Computed values

## hexagonal C5 Mo2 Re1 W2 (P-6m2)
DFT (PBE) results
density: 12.89 g/cm³
energy above competing phases: 31 meV/atom
cohesive energy: 7.74 eV/atom
states at Fermi level: 0.18 per eV per atom

## orthorhombic Cr1 Cs4 Pt1 Se4 (Pmmn)
DFT (PBE) results
density: 5.36 g/cm³
cohesive energy: 3.15 eV/atom